Computed values

## monoclinic AlIn5P3Sb3 [Cm], Bi_{Sb} defect (next to 4 In), substituted fraction x = 1/9
PET-OMat-S (machine-learned potential) results
substitution energy: 0.4 eV

## Fe2NiTe2, Ga substituting for Fe in a sheet, 1 in 8
HSE06 results
remark: doubtful: it includes the strain energy of another functional's geometry
substitution energy: 0.1 eV

## orthorhombic CoIr2Sc3 [Cmmm], (010) face, 6.7 Å slab
PBEsol+DMFT results
largest lasting moment of a d shell in the paramagnet: 0.750 μB
largest instantaneous moment of a d shell: 1.534 μB
mass enhancement of the quasiparticles: 1.771

## Ga3Al2N2As3 [Cm], Be substituting for Al (next to 2 N), 1 in 8
PBEsol results
lattice constant a: 19.01 Å
lattice constant b: 3.563 Å
lattice constant c: 5.174 Å
mean distance from the doped site to its 2 nearest neighbours: 1.912 Å
change in volume per atom: -1.531 %

## monoclinic MnPdTe4 [C2/m], (010) face, 6.0 Å slab
HSE06 results
computed band gap: 0.0 eV

## tetragonal PdSe [P4_2/mmc], (101) face, 12.7 Å slab
v2-sregTM results
density of states within about 0.2 eV of the Fermi level: 0.175 states/eV per atom

## monoclinic HfO12Pd4Ti [C2/m]
SevenNet-0 (machine-learned potential) results
bulk modulus: 196 GPa

## orthorhombic AgPt5Zn6 [Cmmm]
PET-OMAD-S (machine-learned potential) results
remark: without LO-TO splitting
top optical phonon: 211 cm-1

## tetragonal HfNiSi2 [P4/nmm], (100) face, 3.7 Å slab
HSE06 results
remark: doubtful
density of states within about 0.2 eV of the Fermi level: 0.407 states/eV per atom

## SrInGeH [P3m1]
HSE06 results
computed widest gap near the Fermi level: 0.946 eV
computed gap between filled and empty levels: 0.946 eV

## trigonal AsCoO6Sr [P312]
PBEsol+U results
hole mass (harmonic mean over directions): 1.492 m_e
largest spin moment on one atom: 1.450 μB

## hexagonal CoIr [P-6m2], (11-20) face, 5.3 Å slab
HSE06 results
remark: doubtful: it includes the strain energy of another functional's geometry
surface energy: 2.2 J/m2

## triclinic Al9TaTi2 [P-1], Si_{Al} defect (site 3 of 4), substituted fraction x = 1/18
HSE06 results
substitution energy: 0.0 eV

## MoAl4 [I4/m], (100) surface, 9.8 Å film
HSE06 results
computed band gap: 0.0 eV

## Mg2SnGe2O8 [C2/m]
BLYP results
hole mass (harmonic mean over directions): 2.982 m_e

## 1T-NbS2
HSE12 results
density of states within about 0.4 eV of the Fermi level: 0.403 states/eV per atom

## Ti3MoRh2 [P4/mmm], (110) surface, 6.6 Å film
HSE12s results
computed band gap: 0.0 eV

## orthorhombic GaYZr2 [Cmcm], (110) face, 8.3 Å slab
r²SCAN results
work function: 3.1 eV

## monoclinic C2HO2 [P2_1/m], Br_{O} defect (site 4 of 4), substituted fraction x = 1/16
r2SCAN+D3(BJ) results
substitution energy: 3.8 eV

## trigonal Ge5Sn [P3m1], V_{Ge}^0 defect (site 7 of 10), simulation box of 48 atoms
HSE06 results
remark: doubtful: the moment doesn't fit the electron count, so bands are partly filled on this k-mesh
computed gap between filled and empty levels: 0.000 eV
net spin moment of the cell: 1 μB
largest spin moment on one atom: 0.113 μB

## Ta3NbMo2 [P4/mmm], (110) surface, 6.8 Å film
PBEsol results
surface energy: 2.8 J/m2

## Sc2IrAl [P4/mmm], (110) surface, 7.0 Å film
HSE06 results
remark: doubtful: it includes the strain energy of another functional's geometry
surface energy: 1.6 J/m2

## HfGe [Fm-3m], (001) surface, 16.1 Å film
optB88-vdW results
work function: 4.6 eV

## rhombohedral Bi2Ge2S2Te3 [R3m]
HSE06 results
computed widest gap near the Fermi level: 0.779 eV
computed gap between filled and empty levels: 0.779 eV

## cubic Fe3Ge [Pm-3m]
PBEsol results
lattice constant a: 3.583 Å
density: 8.670 g/cm³
mean distance to the nearest neighbour: 2.534 Å
shortest distance between two atoms: 2.534 Å
measured: a = 3.66 Å (cubic L1_2 (ε1))

## orthorhombic GaNi2Y2 [Immm], (010) face, 7.9 Å slab
HSE06 results
density of states within about 0.2 eV of the Fermi level: 0.628 states/eV per atom

## SrPtTeO6 [P312], neutral Xe interstitial, 27-atom cell
mBJ results
computed widest gap near the Fermi level: 2.862 eV
computed gap between filled and empty levels: 2.862 eV

## orthorhombic AuPd5 [Cmmm], (100) face, 7.8 Å slab
r²SCAN results
surface energy: 1.7 J/m2

## CoPt5 [P4/mmm], (110) surface, 7.7 Å film
PBEsol results
density of states within about 0.2 eV of the Fermi level: 1.349 states/eV per atom
spin polarisation near the Fermi level: -12.66 %
largest spin moment on one atom: 2.080 μB

## rhombohedral V9W4 [R-3m], v_{V}^0 defect (6-fold site), supercell of 52 atoms, under vanadium-rich conditions
HSE06 results
remark: doubtful: it includes the strain energy of another functional's geometry
defect formation energy: 2.9 eV

## tetragonal IrSrTi [P4/nmm], vanadium-for-Ti substitution, substituted fraction x = 1/8
OFR2 results
remark: doubtful: it includes the strain energy of another functional's geometry
substitution energy: 0.9 eV

## rhombohedral Al2CN2Ti5 [R-3m], V_{Ti}^0 defect (next to 3 C), simulation box of 40 atoms
PBEsol results
density of states within about 0.4 eV of the Fermi level: 0.553 states/eV per atom